Relaxed structures from a DFT study of Al on Si's site at the perfect screw dislocation in Si (Fd-3m)

They can include metastable forms and reference structures, such as a clean host or a free molecule. Learned potentials proposed many of the starting structures, and made any amorphous part.

The defect in the dipole's cell (AlSi575, charge -1), relaxed in r2SCAN:
576
Lattice="20.3435 -18.8596 1.9249 19.8426 18.8596 -1.9245 0 0 15.3992" pbc="T T T"
Si 28.892 9.817 -0.958
Si 13.285 8.966 -0.686
Si 26.657 9.076 -0.738
Si 13.281 6.61 -0.623
Si 24.412 13.01 -0.575
Si 17.766 5.876 -0.459
Si 24.431 5.942 -0.548
Si 19.985 6.683 -0.45
Si 19.974 9.04 -0.493
Si 15.505 9.773 -0.55
Si 22.195 9.847 -0.536
Si 15.504 12.131 -0.517
Si 22.188 12.205 -0.484
Si 17.722 12.934 -0.443
Si 17.795 3.522 -0.318
Si 17.701 15.289 -0.312
Si 19.912 16.106 -0.291
Si 15.734 0.364 -0.027
Si 39.062 0.387 0.009
Si 19.851 18.458 -0.045
Si 13.57 -0.452 0.05
Si 5.596 0.442 0.081
Si 28.773 0.523 0.271
Si 24.648 -3.492 0.409
Si 13.505 -2.811 0.36
Si 5.487 2.787 0.359
Si 34.522 3.468 0.387
Si 26.871 -2.686 0.536
Si 32.304 2.645 0.508
Si 11.32 -3.701 0.643
Si 7.719 3.51 0.609
Si 11.308 -6.02 0.717
Si 7.712 5.885 0.706
Si 29.146 -6.672 0.845
Si 30.026 6.686 0.841
Si 29.146 -9.035 0.923
Si 30.03 9.04 0.918
Si 9.056 -6.685 1.041
Si 9.927 9.016 0.976
Si 9.927 6.652 1.053
Si 31.36 -5.899 1.19
Si 27.755 3.719 1.237
Si 27.781 6.027 1.164
Si 12.163 9.762 1.195
Si 25.547 9.85 1.237
Si 31.35 -3.524 1.285
Si 14.411 5.845 1.349
Si 25.545 12.214 1.3
Si 6.763 -2.664 1.378
Si 12.206 2.678 1.352
Si 16.634 6.645 1.441
Si 23.326 6.71 1.401
Si 16.627 9.002 1.392
Si 23.318 9.066 1.371
Si 18.848 9.807 1.433
Si 14.38 12.913 1.396
Si 4.545 -3.486 1.5
Si 33.583 -2.803 1.533
Si 25.582 2.85 1.497
Si 14.427 3.486 1.494
Si 21.107 5.902 1.481
Si 18.838 12.162 1.476
Si 21.056 12.97 1.465
Si 10.285 -0.549 1.603
Si 18.92 2.735 1.64
Si 21.133 3.545 1.615
Si 21.028 15.324 1.605
Si 33.479 -0.458 1.809
Si 23.272 -0.408 1.928
Si 2.198 0.418 1.907
Si 12.404 0.354 1.884
Si 18.991 0.384 1.907
Al 25.491 0.434 1.855
Si 35.701 0.359 1.909
Si 16.784 -0.429 1.956
Si 6.676 -0.339 2.028
Si 19.157 -16.12 2.179
Si 21.368 -15.304 2.202
Si 21.275 -3.557 2.217
Si 16.835 -2.783 2.188
Si 21.348 -12.949 2.333
Si 19.083 -6.709 2.341
Si 14.623 -3.587 2.291
Si 23.472 -2.729 2.266
Si 35.654 2.703 2.262
Si 4.361 3.576 2.285
Si 16.878 -12.224 2.372
Si 23.567 -12.145 2.41
Si 16.872 -9.867 2.423
Si 23.567 -9.788 2.443
Si 19.092 -9.063 2.383
Si 14.635 -5.941 2.42
Si 21.297 -5.906 2.354
Si 14.656 -13.029 2.461
Si 25.792 -6.623 2.52
Si 10.155 -2.773 2.511
Si 12.42 -9.083 2.621
Si 25.787 -8.979 2.581
Si 12.421 -6.737 2.629
Si 28.039 -3.491 2.588
Si 31.144 3.472 2.552
Si 28.031 -5.859 2.707
Si 8.814 2.868 2.656
Si 31.149 5.841 2.69
Si 28.78 0.545 2.812
Si 8.71 0.562 2.931
Si 28.893 9.83 2.898
Si 7.935 -5.867 3.034
Si 11.061 5.849 3.046
Si 32.508 -6.747 3.113
Si 28.893 2.856 3.07
Si 26.662 9.074 3.143
Si 7.947 -3.498 3.153
Si 30.248 -2.77 3.232
Si 11.062 3.483 3.185
Si 13.285 6.635 3.233
Si 26.66 6.718 3.151
Si 13.278 8.998 3.17
Si 24.432 5.941 3.334
Si 15.505 9.781 3.301
Si 22.192 9.84 3.311
Si 15.497 12.138 3.333
Si 24.409 12.999 3.264
Si 24.466 3.591 3.43
Si 17.759 5.868 3.388
Si 19.979 6.676 3.395
Si 19.971 9.033 3.355
Si 22.187 12.197 3.362
Si 17.716 12.942 3.409
Si 34.712 -3.591 3.45
Si 3.395 -2.717 3.482
Si 15.566 2.698 3.476
Si 17.783 3.511 3.526
Si 17.693 15.298 3.542
Si 36.924 -2.785 3.553
Si 22.257 2.762 3.556
Si 19.904 16.109 3.564
Si 3.242 -0.377 3.821
Si 26.79 -0.412 3.763
Si 36.876 -0.431 3.783
Si 15.605 0.355 3.831
Si 22.268 0.408 3.834
Si 39.082 0.385 3.834
Si 19.832 18.459 3.83
Si 13.38 -0.46 3.932
Si 20.085 -0.398 3.877
Si 5.407 0.437 3.899
Si 32.504 0.352 3.856
Si 22.495 -16.092 4.1
Si 18.029 -15.346 4.138
Si 17.953 -3.57 4.13
Si 20.163 -2.753 4.108
Si 30.382 -0.542 4.129
Si 24.643 -3.487 4.248
Si 13.491 -2.804 4.209
Si 5.473 2.796 4.21
Si 34.516 3.486 4.249
Si 18.006 -12.989 4.276
Si 24.688 -12.93 4.337
Si 20.226 -12.18 4.268
Si 20.221 -9.823 4.31
Si 15.755 -6.728 4.334
Si 22.439 -6.66 4.303
Si 17.972 -5.925 4.26
Si 13.536 -12.246 4.433
Si 15.756 -9.085 4.365
Si 22.443 -9.018 4.354
Si 24.661 -5.848 4.402
Si 26.877 -2.693 4.396
Si 32.295 2.677 4.385
Si 26.911 -12.148 4.509
Si 13.538 -9.891 4.499
Si 26.912 -9.793 4.523
Si 11.259 -3.526 4.458
Si 7.658 3.685 4.496
Si 11.267 -5.901 4.554
Si 7.671 6.004 4.572
Si 29.147 -6.685 4.699
Si 30.016 6.647 4.682
Si 29.142 -9.043 4.77
Si 9.931 9.024 4.827
Si 30.018 9.011 4.761
Si 9.051 -6.667 4.901
Si 9.924 6.666 4.898
Si 31.4 -6.02 5.024
Si 27.801 5.878 5.026
Si 31.413 -3.7 5.097
Si 27.808 3.502 5.119
Si 12.16 9.777 5.073
Si 25.53 9.874 5.086
Si 6.773 -2.696 5.198
Si 12.215 2.648 5.229
Si 14.411 5.832 5.196
Si 16.627 9 5.24
Si 23.309 9.075 5.227
Si 25.53 12.227 5.154
Si 4.551 -3.503 5.337
Si 14.435 3.469 5.348
Si 21.097 5.906 5.331
Si 16.633 6.64 5.29
Si 23.311 6.721 5.257
Si 18.85 9.806 5.28
Si 18.843 12.163 5.322
Si 14.382 12.914 5.256
Si 21.063 12.974 5.312
Si 33.598 -2.812 5.382
Si 25.577 2.774 5.358
Si 21.039 15.33 5.45
Si 8.69 0.532 5.452
Si 18.91 2.736 5.485
Si 21.125 3.549 5.454
Si 33.665 -0.454 5.691
Si 6.572 -0.372 5.732
Si 18.951 0.384 5.741
Si 25.703 0.427 5.657
Si 16.766 -0.435 5.766
Si 23.467 -0.372 5.754
Si 2.196 0.416 5.806
Si 35.83 0.36 5.769
Si 12.3 0.322 5.878
Si 19.165 -16.124 6.024
Si 21.376 -15.314 6.048
Si 16.823 -2.786 6.029
Si 14.614 -3.596 6.137
Si 21.292 -3.529 6.066
Si 23.509 -2.714 6.117
Si 35.674 2.701 6.104
Si 4.358 3.574 6.141
Si 21.354 -12.958 6.181
Si 16.882 -12.213 6.225
Si 19.099 -9.05 6.235
Si 19.094 -6.694 6.194
Si 21.314 -5.885 6.205
Si 14.66 -13.017 6.322
Si 23.573 -12.155 6.26
Si 16.878 -9.855 6.276
Si 23.566 -9.799 6.293
Si 14.63 -5.951 6.262
Si 12.406 -9.092 6.443
Si 25.793 -9.017 6.426
Si 12.407 -6.735 6.431
Si 25.787 -6.656 6.364
Si 28.018 -3.524 6.424
Si 8.822 2.754 6.362
Si 31.12 3.476 6.43
Si 10.164 -2.883 6.504
Si 31.133 5.846 6.549
Si 28.016 -5.883 6.562
Si 30.356 -0.581 6.649
Si 28.889 9.811 6.741
Si 10.265 -0.578 6.781
Si 7.918 -5.862 6.893
Si 30.26 -2.888 6.94
Si 11.044 5.843 6.888
Si 32.503 -6.727 7.011
Si 7.916 -3.497 7.032
Si 11.031 3.476 7.006
Si 26.652 6.721 6.952
Si 13.285 8.965 7.013
Si 26.655 9.07 6.963
Si 28.91 2.751 7.068
Si 13.281 6.609 7.076
Si 15.505 9.773 7.15
Si 24.411 13.011 7.125
Si 17.764 5.877 7.241
Si 24.436 5.922 7.161
Si 19.982 6.683 7.249
Si 19.973 9.04 7.208
Si 22.193 9.851 7.166
Si 15.504 12.131 7.182
Si 22.187 12.208 7.217
Si 34.709 -3.591 7.307
Si 3.414 -2.719 7.324
Si 15.582 2.706 7.335
Si 24.454 3.564 7.281
Si 17.722 12.934 7.257
Si 36.919 -2.783 7.414
Si 22.239 2.764 7.398
Si 17.793 3.522 7.38
Si 17.702 15.29 7.388
Si 19.912 16.108 7.408
Si 32.389 0.318 7.56
Si 22.29 0.409 7.63
Si 3.372 -0.375 7.679
Si 20.08 -0.402 7.686
Si 26.657 -0.37 7.71
Si 36.875 -0.433 7.682
Si 15.726 0.364 7.677
Si 39.063 0.388 7.709
Si 19.853 18.459 7.654
Si 13.564 -0.454 7.753
Si 5.596 0.441 7.78
Si 22.489 -16.091 7.962
Si 18.04 -15.339 7.983
Si 17.944 -3.564 7.976
Si 20.155 -2.753 7.953
Si 28.78 0.528 7.981
Si 18.013 -12.985 8.123
Si 20.231 -12.178 8.113
Si 17.966 -5.921 8.108
Si 24.647 -3.503 8.1
Si 13.502 -2.813 8.061
Si 5.487 2.786 8.059
Si 34.522 3.468 8.086
Si 24.69 -12.93 8.197
Si 20.224 -9.823 8.158
Si 15.751 -9.083 8.215
Si 22.445 -9.018 8.201
Si 15.747 -6.726 8.184
Si 22.44 -6.661 8.153
Si 24.663 -5.861 8.247
Si 26.87 -2.696 8.245
Si 32.303 2.645 8.207
Si 13.522 -12.233 8.285
Si 13.523 -9.868 8.347
Si 11.318 -3.704 8.343
Si 7.719 3.508 8.309
Si 26.906 -12.13 8.408
Si 26.91 -9.78 8.402
Si 11.306 -6.023 8.417
Si 7.712 5.883 8.406
Si 30.013 6.666 8.541
Si 29.148 -9.042 8.626
Si 29.147 -6.681 8.55
Si 30.021 9.025 8.617
Si 9.054 -6.689 8.742
Si 9.93 9.009 8.675
Si 9.928 6.647 8.753
Si 31.361 -5.903 8.891
Si 27.749 3.679 8.938
Si 27.761 6 8.865
Si 12.163 9.759 8.895
Si 25.546 9.848 8.936
Si 31.353 -3.527 8.986
Si 14.41 5.845 9.049
Si 25.544 12.213 8.999
Si 6.763 -2.664 9.078
Si 12.204 2.677 9.051
Si 16.633 6.646 9.14
Si 23.325 6.706 9.099
Si 16.626 9.003 9.091
Si 23.317 9.064 9.07
Si 18.847 9.807 9.132
Si 14.381 12.913 9.096
Si 4.544 -3.486 9.2
Si 33.584 -2.803 9.234
Si 25.562 2.792 9.219
Si 14.425 3.487 9.194
Si 21.105 5.902 9.18
Si 18.838 12.163 9.176
Si 21.054 12.974 9.164
Si 10.281 -0.551 9.302
Si 18.917 2.735 9.338
Si 21.131 3.545 9.313
Si 21.027 15.327 9.305
Si 33.473 -0.458 9.508
Si 25.498 0.432 9.538
Si 23.332 -0.38 9.619
Si 2.199 0.418 9.606
Si 12.398 0.353 9.584
Si 18.988 0.384 9.606
Si 35.698 0.359 9.608
Si 16.781 -0.431 9.656
Si 6.675 -0.339 9.728
Si 19.158 -16.12 9.879
Si 21.369 -15.304 9.901
Si 21.281 -3.537 9.913
Si 16.832 -2.784 9.888
Si 21.348 -12.949 10.033
Si 19.09 -6.699 10.04
Si 14.62 -3.59 9.991
Si 23.492 -2.722 9.961
Si 35.655 2.703 9.962
Si 4.362 3.576 9.985
Si 16.88 -12.221 10.071
Si 23.567 -12.146 10.109
Si 16.875 -9.862 10.123
Si 23.567 -9.788 10.143
Si 19.097 -9.056 10.082
Si 14.631 -5.945 10.12
Si 21.309 -5.892 10.053
Si 14.657 -13.028 10.16
Si 25.792 -6.627 10.22
Si 10.153 -2.775 10.21
Si 12.412 -9.093 10.32
Si 25.787 -8.982 10.282
Si 12.417 -6.744 10.329
Si 28.038 -3.495 10.292
Si 31.15 3.477 10.253
Si 28.03 -5.864 10.41
Si 8.814 2.868 10.356
Si 31.15 5.843 10.391
Si 28.803 0.556 10.502
Si 8.708 0.562 10.632
Si 28.892 9.827 10.597
Si 7.934 -5.868 10.733
Si 11.061 5.847 10.747
Si 32.51 -6.749 10.813
Si 28.902 2.863 10.781
Si 26.662 9.072 10.84
Si 7.945 -3.499 10.853
Si 30.248 -2.773 10.933
Si 11.062 3.482 10.885
Si 13.285 6.635 10.933
Si 26.661 6.715 10.852
Si 13.279 8.997 10.871
Si 24.437 5.932 11.023
Si 15.505 9.781 11.001
Si 22.19 9.844 11.007
Si 15.498 12.138 11.033
Si 24.409 13.001 10.962
Si 24.459 3.576 11.149
Si 17.758 5.869 11.087
Si 19.978 6.676 11.095
Si 19.971 9.034 11.054
Si 22.186 12.2 11.06
Si 17.716 12.942 11.109
Si 34.713 -3.591 11.151
Si 3.394 -2.716 11.182
Si 15.565 2.698 11.175
Si 17.782 3.512 11.226
Si 17.693 15.298 11.242
Si 36.925 -2.785 11.252
Si 22.247 2.767 11.261
Si 19.904 16.111 11.264
Si 26.767 -0.339 11.398
Si 3.242 -0.376 11.521
Si 36.877 -0.431 11.48
Si 15.6 0.355 11.528
Si 22.293 0.416 11.537
Si 39.083 0.386 11.532
Si 19.832 18.461 11.529
Si 13.376 -0.46 11.63
Si 20.101 -0.4 11.561
Si 5.407 0.438 11.599
Si 32.498 0.355 11.556
Si 22.495 -16.092 11.8
Si 18.03 -15.345 11.837
Si 17.954 -3.568 11.829
Si 20.165 -2.752 11.809
Si 30.379 -0.548 11.841
Si 13.489 -2.804 11.909
Si 5.473 2.796 11.91
Si 34.517 3.486 11.948
Si 18.007 -12.988 11.975
Si 24.689 -12.93 12.037
Si 20.227 -12.179 11.967
Si 20.222 -9.821 12.009
Si 15.756 -6.727 12.032
Si 22.441 -6.655 12.004
Si 17.974 -5.923 11.959
Si 24.638 -3.483 11.951
Si 13.537 -12.245 12.132
Si 15.757 -9.084 12.064
Si 22.445 -9.015 12.053
Si 24.664 -5.847 12.101
Si 26.859 -2.665 12.072
Si 32.295 2.68 12.088
Si 26.911 -12.149 12.209
Si 13.539 -9.891 12.199
Si 26.912 -9.794 12.223
Si 11.258 -3.527 12.157
Si 7.658 3.686 12.196
Si 11.265 -5.902 12.253
Si 7.671 6.005 12.272
Si 29.151 -6.694 12.395
Si 30.018 6.65 12.384
Si 29.144 -9.049 12.468
Si 9.931 9.024 12.527
Si 30.02 9.014 12.461
Si 9.05 -6.67 12.6
Si 9.924 6.666 12.598
Si 31.401 -6.021 12.723
Si 27.803 5.884 12.729
Si 31.41 -3.701 12.801
Si 27.81 3.51 12.828
Si 12.16 9.777 12.773
Si 25.531 9.875 12.784
Si 6.773 -2.695 12.898
Si 12.216 2.648 12.93
Si 14.411 5.832 12.896
Si 23.312 6.724 12.945
Si 16.628 9 12.939
Si 23.31 9.076 12.916
Si 25.531 12.228 12.852
Si 4.551 -3.502 13.036
Si 14.435 3.469 13.048
Si 21.098 5.907 13.029
Si 16.634 6.641 12.991
Si 18.85 9.806 12.98
Si 18.843 12.164 13.022
Si 14.382 12.914 12.955
Si 21.063 12.974 13.011
Si 33.597 -2.812 13.08
Si 25.578 2.787 13.077
Si 21.039 15.33 13.15
Si 8.69 0.532 13.153
Si 18.909 2.737 13.183
Si 21.123 3.55 13.165
Si 25.704 0.438 13.343
Si 33.668 -0.452 13.387
Si 6.572 -0.371 13.432
Si 18.956 0.384 13.427
Si 16.77 -0.434 13.454
Si 23.47 -0.366 13.467
Si 2.196 0.417 13.505
Si 35.832 0.361 13.464
Si 12.301 0.323 13.578
Si 19.165 -16.124 13.723
Si 21.377 -15.313 13.747
Si 16.825 -2.785 13.728
Si 14.615 -3.595 13.835
Si 21.294 -3.525 13.769
Si 23.51 -2.709 13.824
Si 35.674 2.701 13.804
Si 4.358 3.576 13.841
Si 21.354 -12.957 13.881
Si 16.882 -12.212 13.924
Si 19.1 -9.049 13.934
Si 19.096 -6.692 13.894
Si 21.316 -5.883 13.906
Si 14.661 -13.016 14.021
Si 23.573 -12.153 13.959
Si 16.879 -9.855 13.975
Si 23.567 -9.797 13.992
Si 14.631 -5.949 13.96
Si 12.407 -9.09 14.142
Si 25.794 -9.013 14.125
Si 12.408 -6.733 14.13
Si 25.789 -6.65 14.065
Si 28.008 -3.514 14.115
Si 8.823 2.755 14.062
Si 31.118 3.479 14.132
Si 28.019 -5.876 14.246
Si 10.164 -2.882 14.204
Si 31.136 5.85 14.25
Si 30.369 -0.572 14.362
Si 10.267 -0.577 14.481
Si 7.918 -5.862 14.592
Si 30.254 -2.881 14.638
Si 11.044 5.845 14.589
Si 32.503 -6.727 14.711
Si 7.917 -3.497 14.732
Si 11.031 3.478 14.707
Si 26.653 6.729 14.654
Si 28.91 2.757 14.777
Si 34.709 -3.591 15.006
Si 3.414 -2.719 15.024
Si 15.584 2.706 15.035
Si 24.452 3.599 14.99
Si 36.919 -2.783 15.113
Si 22.247 2.764 15.103
Si 32.404 0.32 15.26
Si 22.275 0.407 15.34
Si 3.372 -0.375 15.379
Si 20.072 -0.4 15.375
Si 26.677 -0.382 15.352
Si 36.874 -0.433 15.38
Si 22.489 -16.09 15.661
Si 18.04 -15.339 15.682
Si 17.946 -3.563 15.675
Si 20.157 -2.751 15.657
Si 18.013 -12.985 15.822
Si 20.231 -12.178 15.813
Si 17.966 -5.92 15.808
Si 24.69 -12.928 15.896
Si 20.224 -9.823 15.857
Si 15.752 -9.082 15.914
Si 22.445 -9.017 15.901
Si 15.747 -6.724 15.883
Si 22.44 -6.66 15.854
Si 24.662 -5.852 15.948
Si 13.524 -12.231 15.985
Si 13.525 -9.866 16.046
Si 26.906 -12.127 16.107
Si 26.909 -9.777 16.101
